Calculated properties

MoC (F-43m, cubic)
functional: DFT (r2SCAN)
K0: 250 GPa